Simulation summary

r²SCAN run on triclinic Rb₃SiO₃(NH₂) (P1̄, #2) finished: theoretical energy band gap = 3.92 eV